| compound | symmetry | case | method | result | measured |
|---|---|---|---|---|---|
| ordered Hg0.5Cd0.5I2 | P2/m, no. 10 | - | TASK | calculated difference between the minimum direct gap and the fundamental gap with the TASK functional 0.24 eV | - |
| zinc gallium arsenide (ZnGaAs3) | Pnn2, no. 34 | - | r2SCAN | rigidity modulus 37 GPa; modulus of elasticity in tension 93 GPa | - |
| β-manganese monosulfide | - | - | r2SCAN | mass density 3.40 g/cm³; energy above the convex hull of competing phases -99 meV atom⁻¹; cohesive energy 4.21 eV per atom | density 3.271 g/cm³ (sphalerite, 298 K); MnS (Fm-3m): cohesive energy 773.7 kJ/mol (298.15 K, atomisation enthalpy at 298 K) |
| O1-nickel dioxide | - | - | r2SCAN's bands fitted to HSE06's (with spin-orbit coupling) | band gap used in the calculation (HSE06 with spin-orbit coupling) 2.49 eV | - |
| SrTa2Si4O14 | Pc | - | HSEsol | calculated minimum direct band gap 5.71 eV; mass density 4.45 g/cm³; energy above the convex hull of competing phases 21 meV atom⁻¹ | - |
| calcium palladium oxide (CaPdO2) | P4/mmm, no. 123 | - | r2SCAN+rVV10 | B0 138 GPa | - |
| TaCu3Po4 | P-43m, no. 215 | - | r2SCAN | B0 32 GPa | - |
| SrWON2 | Amm2, no. 38 | - | HSE06 with spin-orbit coupling | CB-edge spin splitting Δc from HSE06 515 meV; HSE06+SOC band gap 1.22 eV; VBM spin splitting (HSE06) 0.000 meV; linear spin-splitting coefficient at the valence band maximum (HSE06) 0.01 eV Å; difference between the minimum direct gap and the fundamental gap (HSE06+SOC) 1.60 eV; valley splitting energy at the top of the valence band with the HSE06 hybrid functional 0.000 meV | - |
| Rh-Sn compound RhSn3 | Cmce, no. 64 | - | r2SCAN | bulk resistivity at room temperature 30.0 μΩ-cm | - |
| Tl2Pb3O4 | C2/c | - | r2SCAN | magnetic moment per atom 0.00 μ_B/atom | - |
| (C2H6)(CH4)(HCl)2(PBrF2) | P-1, no. 2 | - | HSE06 | calculated minimum direct band gap 6.22 eV | - |
| Li-In-Ga compound LiInGa2 | P4/mmm, no. 123 | (110) facet | r2SCAN | E_surf 0.51 J/m² | - |
| rhodium zinc silicide (Rh8Zn3Si5) | Pm, no. 6 | - | r2SCAN | volume 13.9 Å³ per atom | - |
| calcium gold silicide (CaAuSi3) | I4mm, no. 107 | spin-orbit: if heavy | Eliashberg theory (on r2SCAN's linear response, with PBEsol's spin-orbit correction) | Tc (isotropic Migdal–Eliashberg) 2.4 K; Tc (anisotropic Eliashberg, r2SCAN, any SOC correction included) 2.7 K; λ 0.60; logarithmic average phonon frequency ω_log in r2SCAN, including any spin-orbit correction 16.2 meV; electronic heat capacity coefficient calculated with r2SCAN, after any correction for spin-orbit interaction 4.54 mJ/(mol K²); clean-limit λL (r2SCAN, SOC-corrected where applicable) 47 nm | - |
| Si5C2N4 | Cmc2_1, no. 36 | - | HSE06 | E_form -0.76 eV per atom | - |
| CaGe3Te4 | R3m | - | r2SCAN+rVV10 | magnetic moment per atom 0.00 μ_B/atom | - |